DFT results

1. CaMgAsBr (Pmm2): SevenNet-0 (machine-learned potential) (remark: without LO-TO splitting) top optical phonon 270 cm-1
2. titanium ruthenium iridium oxide TiRuIr2O8 (Pmmm): PBE (remark: without LO-TO splitting) top optical phonon 738 cm-1
3. CdHgSTe (P3m1), -0.8% equibiaxial strain in (0001): PBEsol (remark: without LO-TO splitting) top optical phonon 258 cm-1
4. RbInClBr (P4mm): PBEsol (remark: without LO-TO splitting) top optical phonon 133 cm-1